monoclinic HfO2, C_O defect, O site in a shell of 3 Hf, mean radius 2.08 Å, charge states +6 and +5 with net moments of 0 μB and 1 μB respectively by hybrid DFT (HSE06) (remark: it has rearranged away from the named sites; one charge is never the lowest (negative U); an unsure charge correction; other motions may carry the capture; such barriers missed their lab check, and real ones can be far lower) -> ΔEb for e⁻ capture (Marcus), initial charge state +6 0.14 eV
Si-I, Mo_i defect, total magnetic moment 1 μB for q = +1 and 0 μB for q = 0 by hybrid DFT (HSE06) (remark: other motions may carry the capture; such barriers missed their lab check, and real ones can be far lower) -> ΔEb for e⁻ capture (Marcus), initial charge state +1 1.71 eV